[rev-vdW-DF2] alpha-cristobalite SiO2 (101) surface carrying 4.9 × 10¹⁴ single silanols/cm², band of the twist of CH2 bonded to C and O (the higher in wavenumber of 2 such; one mode per cell) at the reacting site after the step O-HfCl3* + glycol → O-HfCl2(OCH2CH2OH)* + HCl (earlier: HfCl4 binds at O-H and loses Cl as HCl), 1.6 nm² cell (remark: not checked against measurements; the product may have lower forms): per-cell infrared absorption intensity for light polarized normal to the surface = 3.8 km/mol
[PBEsol] β-Si3N4(0001) covered with NH2 (6.0 nm⁻²) and NH (6.0 nm⁻²), band of the bend of NH bonded to two Si (one mode per cell) at the reacting site after the step N-H* + N-HfCl3* → (N)2HfCl2* + HCl (earlier: HfCl4 binds at N-H and loses Cl as HCl), 1.5 nm² cell (remark: not checked against measurements; another conformer than in r2SCAN+rVV10; the product may have lower forms): per-cell infrared absorption intensity for light polarized normal to the surface = 6.3 km/mol
[PBEsol] (2×1)-reconstructed Si(100) surface with each dimer capped by one OH and one H and all OH on the same side of the row, band of the O-H stretch of hydrogen-bonded OH bonded to Si (one mode per cell) at the reacting site before the step O-H* + O-MoO2Cl* → (O)2MoO2* + HCl (earlier: MoO2Cl2 binds at O-H and loses Cl as HCl), 1.2 nm² cell (remark: not checked against measurements; another conformer than in r2SCAN+rVV10): per-cell infrared absorption intensity for light polarized normal to the surface = 130 km/mol
[rev-vdW-DF2] uncovered (111) face of iridium, band of the Ir-H stretch of IrH bonded to 9 Ir and Si (one mode per cell) at the reacting site before the step SiH2Cl* → SiH2* + Cl* (earlier: SiH2Cl2 dissociates at its bond to Cl), 1.0 nm² cell (remark: not checked against measurements; one H had left the Si atom beforehand, which the equation doesn't show): per-cell infrared absorption intensity for light polarized normal to the surface = 0.2 km/mol